amorphous InGaZnO4, O atom (bonded to 2 Ga and 1 Zn; 3.92 Å from the defect) at interstitial H (charge -1; as a hydroxyl; nearest metals Ga at 2.2 Å, Zn at 2.4 Å, Ga at 2.4 Å, In at 2.9 Å and Ga at 3.0 Å) | HSE06 on r2SCAN geometries (remark: such values missed their lab check; a learned potential made the glass; metals trap two of the electrons, and in HSE06 such forms are almost never as stable as charge +1; includes a lasting rearrangement of the glass) | ¹⁷O quadrupolar coupling constant C_Q 5.64 MHz
amorphous In-Ga-Zn oxide (In:Ga:Zn = 4:1:1), O atom (of a hydroxyl; neighbours In at 2.10 Å (which has 5 O), In at 2.13 Å (5 O); H at 1.014 Å; 1.01 Å from the defect) at interstitial H (charge -1; as a hydroxyl; nearest metals In at 2.4 Å, In at 2.4 Å, In at 2.5 Å, In at 2.9 Å and Ga at 3.0 Å) | LAK on r2SCAN geometries (remark: such values missed their lab check; a learned potential made the glass; metals trap two of the electrons, and in HSE06 such forms are almost never as stable as charge +1; includes a lasting rearrangement of the glass; the sign means little, as η is near 1) | ¹⁷O quadrupolar coupling constant C_Q 3.94 MHz | asymmetry parameter of the nuclear quadrupole interaction 0.97